Computed values

| formula | space group | case | method | remark | result | measured |
|---|---|---|---|---|---|---|
| Ba3Pb2O7 | I4/mmm | - | DFT-PBEsol | - | volume 16.7 Å³ per atom | - |
| HfZrTiN3 | C2 | - | DFT-r2SCAN | - | volume 11.1 Å³ per atom | - |
| 4H-zinc sulfide | - | initialized in form 2 of P63mc | PW91 | doubtful: it includes the strain energy of another functional's geometry | energy relative to the P63mc (form 1) structure 1.94 meV/atom | - |
| orthorhombic SnMoO4F2 | Pmmm, no. 47 | pressurized to 4 GPa | DFT-PBE | - | volume 15.2 Å³ per atom | - |
| Mo3VS8 | Pmm2 | - | GFN1-xTB (tight binding) | doubtful: it relaxed to a cell whose proportions differ from the given one's by over 8% | volume 17.2 Å³ per atom | - |
| rhombohedral ZrWSiN | R3m, no. 160 | pressurized to 20 GPa | DFT (LDA) | - | lattice constant a 3.071 Å; lattice constant c 18.62 Å; density 10.38 g/cm³; mean distance to the nearest neighbour 2.207 Å; shortest distance from Si to its first shell of neighbours 2.544 Å; longest distance from Si to its first shell of neighbours 2.740 Å | - |
| palladium | - | - | AM05 | - | density of states within about 0.2 eV of the Fermi level 2.098 states/eV per atom; mean Fermi velocity 2.924 10⁵ m/s; elastic constant C11 252.1 GPa; elastic constant C12 191.0 GPa | C11 = 227 GPa (fcc, 300 K), C12 = 176.04 GPa (single crystal, 300 K) |
| Al4P3As | Amm2 | on the lattice of Al4P3Sb | DFT-r2SCAN | - | electron effective mass 0.32 electron masses | - |
| monoclinic PtPdS4 | P21/c, no. 14 | - | PET-OMAD-S (machine-learned potential) | doubtful: it includes the strain energy of another functional's geometry | formation energy -0.34 eV per atom | - |
| TiBiSc2O6 | R3 | - | DFT-PBE | - | volume 12.7 Å³ per atom | - |
| monoclinic Li2MnFeO4 | P2, no. 3 | - | DFT-PBE | doubtful | lattice constant c 4.293 Å; longest distance from O to its first shell of neighbours 2.274 Å | - |
| rutile hafnium oxide | - | - | DFT-PBEsol | - | electron effective mass 0.72 electron masses | - |
| Cu2ScGaO4 | P-3m1 | - | DFT-PBE | - | density 5.161 g/cm³; mean distance to the nearest neighbour 1.911 Å; lattice constant a 3.139 Å; lattice constant c 11.53 Å; mean distance from the Sc site to its 6 nearest neighbours 2.104 Å | - |
| orthorhombic Hf2TiNb2N5 | Immm, no. 71 | under biaxial strain of +1.5% in the (010) plane | DFT-PBE | - | volume 11.1 Å³ per atom | - |
| rhombohedral ordered AlP0.5As0.5 | R3m, no. 160 | under biaxial strain of -1% in the (0001) plane | DFT-PBEsol | - | lattice constant a 3.902 Å; lattice constant c 19.42 Å; density 3.109 g/cm³; mean distance to the nearest neighbour 2.385 Å; shortest distance from Al to its first shell of neighbours 2.369 Å; longest distance from Al to its first shell of neighbours 2.454 Å | - |
| C | Fd-3m | - | non-SCC DFTB+LJ (tight binding) | - | theoretical band gap 7.76 eV | band gap = 5.6 eV (diamond, 300 K) |